Computed values

compound; symmetry; case; method; electron affinity [eV]
CuIn2PSe2; I-4m2; (100) surface, 8.2 Å thick film; DFT-r2SCAN; 4.4
NaMg2AlSe4; I-42m; (100) surface, 15.7 Å thick film; r²SCAN+rVV10; 3.8
RhSbO4; P21/c; (010) surface, 4.6 Å film; BLYP; 5.9
Rb2KCoH6; Fm-3m; (110) surface, 8.8 Å thick film; r²SCAN+rVV10; 1.5
Zn2SiO4 (zinc orthosilicate); I-42m; (100) surface, 9.4 Å thick film; DFT-r2SCAN; 5.1
YNbIr2Sb2; Pmn2_1; (010) surface, 9.0 Å thick film; DFT-PBEsol; 3.5
NaTl2AlF6; Fm-3m; (110) surface, 5.9 Å thick film; r²SCAN+rVV10; 2.5
orthorhombic dicadmium stannate; -; (110) surface, 9.7 Å thick film; vdW-DF-cx; 5.0
half-Heusler ZrIrAs; F-43m; (110) surface, 4.3 Å film; DFT-r2SCAN; 3.7
CsSrBr3 (cesium strontium bromide); R3c; (11-20) surface, 8.4 Å thick film; PBEsol+D3(BJ); 1.8
GaAl2N3; Cc; (010) surface, 9.4 Å thick film; rev-vdW-DF2; 3.5
CsMgTlCl6; P312; (11-20) surface, 6.6 Å thick film; DFT-HSE06; 4.7